Crystal	Space group	Case	Theory	Remark	Result
Cu2HgGeSeS3	Cm, no. 8	Ni_Cu center, in the growth limit that most favours this defect	r²SCAN with HSE06 band edges	-	ΔEf(q = +1) with the Fermi energy at the VBM 0.03 eV; ΔEf(q = 0) with the Fermi energy at the VBM 0.70 eV; ΔEf(q = -1) with the Fermi energy at the VBM 2.02 eV
θ-aluminum fluoride	-	Li_i center, in the growth limit that most favours this defect	r²SCAN with HSE06 band edges	further charges may be stable	ΔEf(q = +1) with the Fermi energy at the VBM -6.17 eV
Sr3CaO4	Cmmm, no. 65	Ca_Sr center, Wyckoff position 4f (0.25, 0.25, 0.5), growth conditions most favorable for the defect	r²SCAN with HSE06 band edges	-	ΔEf(q = 0) with the Fermi energy at the VBM 0.08 eV
SrCaTeSe	R3m, no. 160	La_Ca center, in the growth limit that most favours this defect	r²SCAN+rVV10 with HSE06 band edges	-	ΔEf(q = +1) with the Fermi energy at the VBM -1.73 eV; ΔEf(q = 0) with the Fermi energy at the VBM 0.64 eV
olivine-type magnesium thioaluminate	-	F_S center, 8d (0.16, 0.5, 0.24), at the defect's most favourable chemical potentials	r²SCAN with HSE06 band edges	-	ΔEf(q = +1) with the Fermi energy at the VBM -1.58 eV; ΔEf(q = -1) with the Fermi energy at the VBM 5.72 eV
Zr2SeS3	C2/m, no. 12	S_i center, in the growth limit that most favours this defect	r²SCAN+rVV10 with HSE06 band edges	further charges may be stable	ΔEf(q = 0) with the Fermi energy at the VBM 1.39 eV; ΔEf(q = -1) with the Fermi energy at the VBM 3.01 eV; ΔEf(q = -2) with the Fermi energy at the VBM 3.57 eV
orthorhombic antiperovskite Sr3SiO	-	F_O center, in the growth limit that most favours this defect	r²SCAN+rVV10 with HSE06 band edges	-	ΔEf(q = +1) with the Fermi energy at the VBM 0.02 eV; ΔEf(q = 0) with the Fermi energy at the VBM 0.71 eV
In2S3 (indium sulfide)	I4_1/amd, no. 141	F_S center, Wyckoff position 16h (0, 0.01, 0.08), at the chemical potential limit most favourable to the defect	r²SCAN with HSE06 band edges	further charges may be stable	ΔEf(q = +1) with the Fermi energy at the VBM -1.44 eV; ΔEf(q = 0) with the Fermi energy at the VBM 0.41 eV